1. Gd4Te7 [P-4m2]: DFT-r2SCAN (remark: the magnetic order is undecided) net magnetic moment 2.6 μB per atom
2. Ra₃Lu₄O₉ [R3̄]: DFT-r2SCAN net magnetic moment 0.0 μB per atom
3. GdScO₃ [P6₃cm]: DFT-r2SCAN (remark: the magnetic order is undecided) net magnetic moment 0.5 μB per atom
4. Zn(N₃)₂ [C2]: DFT-HSE06 net magnetic moment 0.0 μB per atom
5. Ga₂ZrF₆ [P3̄m1]: r²SCAN+rVV10 net magnetic moment 0.0 μB per atom
6. SiS [Cmc2₁]: r²SCAN+rVV10 net magnetic moment 0.0 μB per atom
7. BaInSn [P3m1]: DFT-r2SCAN net magnetic moment 0.0 μB per atom
8. Pd₄Si [Cmmm]: DFT-r2SCAN net magnetic moment 0.0 μB per atom